Simulation summary

compound	space group	case	functional	remark	result
monoclinic HfO$_{2}$	-	N–N complex (NO–NO), at O sites with 3 Hf neighbors (average 2.08 Å) and 3 Hf neighbors (average 2.08 Å), spin moment 1 μB in the +3 charge state and 2 μB in the +2 charge state, with the +3 charge state in a metastable structure	r2SCAN meta-GGA	it has rearranged away from the named sites; the spin is unsure; such values missed their lab check	relaxation energy (charge +3, from the geometry of charge +2) 1.13 eV; Huang Rhys factor (charge +3, from the geometry of charge +2) 29; effective phonon energy (charge +3, along the +3/+2 configuration coordinate) 33 meV; relaxation energy (charge +2, from the geometry of charge +3) 1.24 eV; Huang Rhys factor (charge +2, from the geometry of charge +3) 32; effective phonon energy (charge +2, along the +3/+2 configuration coordinate) 34 meV
alpha-Al2O3	R-3c	Pt on Al's site, net spin 1 μB at charge +2 and 0 μB at charge +1	r2SCAN meta-GGA	one charge would lose its carrier to a band; from an extrapolated curve; such values missed their lab check	relaxation energy (charge +2, from the geometry of charge +1) 0.66 eV; Huang Rhys factor (charge +2, from the geometry of charge +1) 8.2